- (110)-oriented Ni2AgSi surface (P4/mmm), 9.7 Å slab: hybrid DFT (HSE06) electronic DOS in a window of about ±0.2 eV centered on the Fermi energy 0.234 states/eV per atom
- (100)-oriented Ca2Pd2Cu surface (Fdd2), 9.6 Å slab: DFT (r2SCAN) calculated electronic band gap 0.00 eV